First-principles data

r²SCAN+rVV10 predicts that a C atom (in C12H10Co2O6; bonded to O, C and 2 Co) of reacted dicobalt hexacarbonyl tert-butylacetylene (rearranged) on clean monoclinic ZrO2(-111) slab (adsorbed at a surface density of 0.75 × 10¹⁴ per cm²) (remark: other products may be lower) has a C-O bond distance of 1.24 Å, a carbon–carbon bond length of 1.45 Å, a d_min(C–Co) of 1.99 Å, a d_max(C–Co) of 2.31 Å and a perpendicular height above the outermost heavy atom of the adsorbate-free substrate of 1.9 Å.